trigonal Ni2Al3 (#164), titanium impurity atoms dissolved, chemical-potential range limited by precipitation of the pure elements or by vacancies forming spontaneously, without other compounds as competing phases
functional: RPBE on r2SCAN geometries
remark: the same calculation in r2SCAN missed its lab check; this route is in doubt
activation energy for Ni-vacancy-mediated diffusion at equilibrium under Ni-rich conditions, referenced to the most stable site: 5.99 eV
equilibrium Ea for Al-vacancy-assisted diffusion from the ground-state site, Ni-rich: 2.38 eV
equilibrium Ea for Ni-vacancy-assisted diffusion from the ground-state site, Al-rich: 2.03 eV
activation energy for Al-vacancy-mediated diffusion at equilibrium under Al-rich conditions, referenced to the most stable site: 3.37 eV

orthorhombic Ni2Si (#62), sodium impurity atoms dissolved, chemical-potential range limited by precipitation of the pure elements or by vacancies forming spontaneously, without other compounds as competing phases
functional: RPBE on r2SCAN geometries
remark: the same calculation in r2SCAN missed its lab check
activation energy for Ni-vacancy-mediated diffusion at equilibrium under Ni-rich conditions, referenced to the most stable site: 3.40 eV
equilibrium Ea for Ni-vacancy-assisted diffusion from the ground-state site, Si-rich: 1.41 eV

cubic NiSi2 (#225), cobalt impurity atoms dissolved, chemical-potential range limited by precipitation of the pure elements or by vacancies forming spontaneously, without other compounds as competing phases
functional: optB86b-vdW on r2SCAN geometries
remark: the same calculation in r2SCAN missed its lab check; this route is in doubt
activation energy for Ni-vacancy-mediated diffusion at equilibrium under Ni-rich conditions, referenced to the most stable site: 5.82 eV
equilibrium Ea for Si-vacancy-assisted diffusion from the ground-state site, Ni-rich: 1.61 eV
equilibrium Ea for Ni-vacancy-assisted diffusion from the ground-state site, Si-rich: 4.82 eV
activation energy for Si-vacancy-mediated diffusion at equilibrium under Si-rich conditions, referenced to the most stable site: 3.56 eV